Calculations on the ScGa₃–6H-SiC(0001̄) interface with DFT (r2SCAN) yield an interfacial energy per unit area (γ_int) of 1.38 J m-2.
With DFT (r2SCAN), we obtain for the Ti₃Au–InGaAs₂(001) interface an interfacial energy per unit area (γ_int) of -0.33 J m-2.
Calculations on the Be₅Au–AlN(0001) interface with DFT (r2SCAN) yield an interfacial energy per unit area (γ_int) of 1.52 J m-2.
With DFT (r2SCAN), we obtain for the Pb–Ge(001) interface an interfacial energy per unit area (γ_int) of 0.71 J m-2.
Calculations on the HfB₂–AlGaAs₂(001) interface with DFT (r2SCAN) yield an interfacial energy per unit area (γ_int) of 1.62 J m-2.
Calculations on the Hf₃Si₂–Si(111) interface, with As segregated at the interface with DFT (r2SCAN) yield an interfacial energy per unit area (γ_int) of 0.90 J m-2.
With DFT (r2SCAN), we obtain for YC2 on ZnTe(001) an interfacial energy per unit area (γ_int) of -0.58 J m-2.
With DFT (r2SCAN), we obtain for the NbZn₃–3C-SiC(001) interface an interfacial energy per unit area (γ_int) of 2.31 J m-2.
Calculations on the TiRe–GaSb(110) interface with DFT (r2SCAN) yield an interfacial energy per unit area (γ_int) of 0.35 J m-2.
With DFT (r2SCAN), we obtain for AuSb2 on BAs(110) an interfacial energy per unit area (γ_int) of 1.13 J m-2.
With DFT (r2SCAN), we obtain for ScAg on InAlAs2(110) an interfacial energy per unit area (γ_int) of -1.13 J m-2.
With DFT (r2SCAN), we obtain for the NbPtSi–GaN(0001) interface an interfacial energy per unit area (γ_int) of 2.15 J m-2.
With DFT (r2SCAN), we obtain for the ScNiGa₂–AlN(0001) interface an interfacial energy per unit area (γ_int) of 0.96 J m-2.
Calculations on the LaIr₂–GaN(0001) interface with DFT (r2SCAN) yield an interfacial energy per unit area (γ_int) of 1.83 J m-2.
With DFT (r2SCAN), we obtain for the YIr–CdSe(101̄0) interface an interfacial energy per unit area (γ_int) of -0.72 J m-2.
With DFT (r2SCAN), we obtain for CoSi2 on InAs(110) an interfacial energy per unit area (γ_int) of 1.41 J m-2.
With DFT (r2SCAN), we obtain for the Ti₃Rh₅–Si(111) interface an interfacial energy per unit area (γ_int) of -0.21 J m-2.
Calculations on TiC on GaN(10-10) with DFT (r2SCAN) yield an interfacial energy per unit area (γ_int) of 0.49 J m-2.
With DFT (r2SCAN), we obtain for the Sn–AlGaSb₂(001) interface an interfacial energy per unit area (γ_int) of 0.18 J m-2.
With DFT (r2SCAN), we obtain for Hf5Si3 on Si(111), with segregated Bi an interfacial energy per unit area (γ_int) of 1.40 J m-2.
Calculations on the Ni₂B–diamond(110) interface with DFT (r2SCAN) yield an interfacial energy per unit area (γ_int) of 4.04 J m-2.
With DFT (r2SCAN), we obtain for Zr2Pd on Si(111) an interfacial energy per unit area (γ_int) of -0.39 J m-2.
With DFT (r2SCAN), we obtain for the Pt₃Pb–O-terminated diamond(001) interface an interfacial energy per unit area (γ_int) of -0.85 J m-2.
With DFT (r2SCAN), we obtain for TaIr3 on β-Ga2O3(100) an interfacial energy per unit area (γ_int) of 2.10 J m-2.